Simulation summary

At the r2SCAN+rVV10 level, the reaction Ru(acac)2(CO)2 → Ru(acac)(CO)2* + acac* (with further changes of bonds; Ru(acac)2(CO)2 = bis(acetylacetonato)dicarbonylruthenium) on pristine C54-TiSi₂(001) (cell footprint 1.57 nm²) (remark: this method missed its lab check on barriers; a higher saddle may lie on the way; a lower, reacted state exists; crowded by its periodic images; includes a rearrangement of the surface; other bonds change too; the adsorbed molecule has a nearly broken bond; the slab has a lower form) shows an activation barrier (from the adsorbed state) of 1.24 eV.
At the rev-vdW-DF2 level, solid In(C5H10NOS)(Et)2 (C5H10NOS has SMILES CCN(CC)C(=O)[S-]) (molecules joined by long bonds, space group P21/c, 4 formula units per primitive cell) shows a mean In-S bond length of 2.628 Å, a mean In-C bond length of 2.185 Å, a shortest intermolecular C-H contact of 2.75 Å, a shortest intermolecular H-H contact of 2.19 Å, a shortest intermolecular S-H contact of 2.98 Å and a shortest intermolecular In-O contact of 2.50 Å.